Simulation summary

* Sc$_{2}$CuGa$_{3}$ (space group Pmm2, #25): r²SCAN+rVV10 volume per atom 16.8 Å³/atom
* YCuIn (space group P-62m, #189): r²SCAN+rVV10 volume per atom 20.6 Å³/atom